First-principles data

compound & system & theory & remark & result \\
\hline
bond scission of adsorbed MoO2Br that gives MoO2* and Br* on molybdenum (321) & - & optB88-vdW//rev-vdW-DF2 & the same calculation in rev-vdW-DF2 missed its lab check & forward activation barrier from the adsorbed reactant 0.11 eV \\
Si(CH3)3(OC(CH3)(CHC(CH3)(O)))* → acac* + Si(CH3)3* on Ru(0001) & acac: acetylacetonate & rev-vdW-DF2 & this method missed its lab check & forward activation barrier from the adsorbed reactant 0.98 eV; apparent activation barrier, referenced to the gas-phase reactant -1.57 eV \\